crystal  case  functional  remark  Bader charge of Ru (ground state) [e]  Bader charge of Ru (with the core hole, counting its charge) [e]
bare Ru(0001)  surface Ru atom (bonded to 9 Ru, and to 2 C of the adsorbate; 0.2 Å above the adsorbate-free surface's top heavy atom) beside intact adsorbed CoCp(CO)2, coverage 0.99 per nm²  r2SCAN on r2SCAN+rVV10 geometries  at best metastable, as a reacted form is lower  0.17  -0.13
bare RuAl (110) substrate  surface Ru atom (bonded to 6 Al and 4 Ru, and to Mo of the adsorbate; 0.2 Å below the adsorbate-free surface's top heavy atom) beside reacted MoF6 (split into F5Mo (on Al and Ru) and F (on Al and Ru)), surface concentration Γ = 1.00 nm⁻²  r2SCAN on r2SCAN+rVV10 geometries  other products may be lower  -1.51  -1.54